With r2SCAN+U, we obtain for GdNi2O4 (C2/c, monoclinic) an electron mass (at 12° from the normal to the bc plane) of 5.7 m_e, an electron mass (along b) of 16 m_e and an electron mass (at 12° from c) of 26 m_e.
Experimentally, GaSb (F-43m) has an electron mass of 0.044 m_e (band edge) and an electron mass of 0.041 m_e (300 K). With r2SCAN+rVV10, we obtain for wurtzite GaSb (P63mc, hexagonal) an electron mass (in the ab plane) of 0.086 m_e and an electron mass (along c) of 0.97 m_e.
With r2SCAN, we obtain for Ba2Ta2O7 (Cmcm, orthorhombic) an electron mass (along a) of 0.53 m_e, an electron mass (along c) of 3.6 m_e and an electron mass (along b) of 6.3 m_e.
With r2SCAN+rVV10, we obtain for TcCl4 (Pbca) an electron mass (along a) of 16 m_e and an electron mass (along c) of 48 m_e.
With r2SCAN, we obtain for BaGa2O4 (Cc, monoclinic) an electron mass (at 9° from the normal to the ab plane) of 0.38 m_e, an electron mass (along b) of 0.39 m_e and an electron mass (at 9° from a) of 0.43 m_e.
Calculations on AgMn2Cl8 (P-1, triclinic) with r2SCAN+U+rVV10 yield an electron mass (at 18° from [1−1−1]) of 26 m_e and an electron mass (at 20° from [11−1]) of 44 m_e.
Calculations on LiCdInF6 (P42nm, tetragonal) with r2SCAN yield an electron mass (in the ab plane) of 0.56 m_e and an electron mass (along c) of 0.52 m_e.
With r2SCAN+rVV10, we obtain for NaCeTeS (R3m, rhombohedral) an electron mass (in the ab plane) of 16 m_e and an electron mass (along c) of 33 m_e.